{"compound": "TaSn₂Se₆", "space_group": "P3̄m1", "system": "+1% biaxial strain parallel to (0001)", "method": "optB88-vdW", "atomic volume [Å3/atom]": 26}
{"compound": "ordered W₀.₅Mo₀.₅Te₂", "space_group": "P3̄m1", "system": "-1% biaxial strain parallel to (0001)", "method": "rev-vdW-DF2", "hole conductivity effective mass (directional harmonic mean) [m0]": 0.575, "elastic strain energy [meV/atom]": 2.550, "average in-plane normal stress (+ tensile, − compressive) [GPa]": -1.578}
{"compound": "Sb₂Te₂Se", "system": "freestanding sheet, isotropic in-plane strain of +4%", "method": "HSE06@PBE", "calculated E_gap [eV]": 1.0}
{"compound": "Rb₂Sn₂H₅Br", "space_group": "P4/mmm", "system": "at 2 GPa", "method": "PET-OMAD-S (machine-learned potential)", "atomic volume [Å3/atom]": 19}